{"compound": "V_O + 2H defect close to the interface of SiO2 on the polar faces of Al0.25Ga0.75N", "system": "interface 1, a-SiO2 on the metal face of Al0.25Ga0.75N(0001), 1.0 Å into the SiO2", "method": "HISS", "remark": "one site in one model; the passivant doesn't stay bonded at the defect; includes a wider rearrangement of the stack; the same calculation in HSE06 missed its lab check", "ε(+4/+2) − E_VBM, Al0.25Ga0.75N [eV]": 1.67}
{"compound": "interstitial O near the interface of Al2O3 on Al0.25Ga0.75N(0001)", "system": "5.4 Å into the Al0.25Ga0.75N from interface 2, the N face, (000-1), of Al0.25Ga0.75N against Al2O3, bonded to 2 Al + 2 Ga at charge +2, bonded to 2 Al + 1 N at charge 0", "method": "HSE06", "remark": "one site in one model; includes a wider rearrangement of the stack; the defect moves or rebonds away from this site; this method missed its lab check", "ε(+2/0) − E_VBM, Al0.25Ga0.75N [eV]": 1.38, "depth of the (+2/0) level below the Al0.25Ga0.75N conduction band minimum [eV]": 2.34, "(+2/0) charge transition level above the a-Al2O3 VBM [eV]": 2.42, "Ec − E(+2/0), amorphous Al2O3 [eV]": 3.01}
{"compound": "Ga dangling bond (backed by three N) with the Ga replaced by Si, near the interface of Si3N4 on the polar faces of Al0.25Ga0.75N", "system": "in the Al0.25Ga0.75N layer, 0.6 Å from its metal-polar (0001) boundary with Si3N4 (interface 1)", "method": "HSE06", "remark": "one site in one model; this method missed its lab check", "ε(+1/0) − E_VBM, Al0.25Ga0.75N [eV]": 2.55}